HSE06 hybrid DFT gives the (101) surface of Sr3Cu2Fe2O5S2 (I4/mmm) (ending in FeO over O, from the bulk band edges) an electron affinity of 2.77 eV.

RPA+ on HSE06's orbitals predicts that interstitial beryllium (Be<sub>i</sub>) diffusion in gallium phosphide (charge state +2) has a migration barrier (in all three dimensions) of 0.96 eV.